Sc2VMoO6 (R3), at 300 K; r2SCAN+U; third-order anharmonic force in classically sampled thermal configurations as a percent of the harmonic force: 14; four-phonon percentage of the total scattering rate of heat-carrying phonons: 3; percentage of κ_lat carried by phonon coherences: 2
tetragonal Zn2SnSiAs4 (I-42m), at 600 K; r2SCAN; third-order anharmonic force in classically sampled thermal configurations as a percent of the harmonic force: 24; four-phonon percentage of the total scattering rate of heat-carrying phonons: 18; percentage of κ_lat carried by phonon coherences: 2
trigonal SrBiSbO6 (P-31c), at 300 K; r2SCAN; third-order anharmonic force in classically sampled thermal configurations as a percent of the harmonic force: 14; four-phonon percentage of the total scattering rate of heat-carrying phonons: 4; percentage of κ_lat carried by phonon coherences: 3
Tm2O2S (P-3m1), at 600 K; r2SCAN; third-order anharmonic force in classically sampled thermal configurations as a percent of the harmonic force: 20; four-phonon percentage of the total scattering rate of heat-carrying phonons: 9; percentage of κ_lat carried by phonon coherences: 2
orthorhombic SrCaGe (Pnma), at 300 K; r2SCAN; third-order anharmonic force in classically sampled thermal configurations as a percent of the harmonic force: 18; four-phonon percentage of the total scattering rate of heat-carrying phonons: 10; percentage of κ_lat carried by phonon coherences: 8
grossite (CaAl4O7), at 600 K; r2SCAN; third-order anharmonic force in classically sampled thermal configurations as a percent of the harmonic force: 20; four-phonon percentage of the total scattering rate of heat-carrying phonons: 13; percentage of κ_lat carried by phonon coherences: 20
half-Heusler NbCoGe, at 600 K; r2SCAN; third-order anharmonic force in classically sampled thermal configurations as a percent of the harmonic force: 15; four-phonon percentage of the total scattering rate of heat-carrying phonons: 10; percentage of κ_lat carried by phonon coherences: 1
orthorhombic Mn3O4 (Pbcm), at 300 K; r2SCAN+U; third-order anharmonic force in classically sampled thermal configurations as a percent of the harmonic force: 15; four-phonon percentage of the total scattering rate of heat-carrying phonons: 10; percentage of κ_lat carried by phonon coherences: 14